{"compound": "α-cristobalite SiO2(101) with 4.9 Si-CH3 per nm²", "system": "C atom (in C2H6N; bonded to 3 H and N; 4.6 Å above the adsorbate-free surface's top heavy atom; one of 2 alike) of reacted Sn(NMe2)4 (split into C7H21N3Sn (with CH3 from the slab, with no bond to the surface) and C2H6N (on Si)), coverage 0.61 per nm²", "method": "r2SCAN ΔSCF on r2SCAN+rVV10 geometries", "remark": "its lab check passed, but had no case like this; other products may be lower", "C 1s binding energy (referenced to the vacuum level of the adsorbate-free surface, calibrated to one measured line) [eV]": 290.95}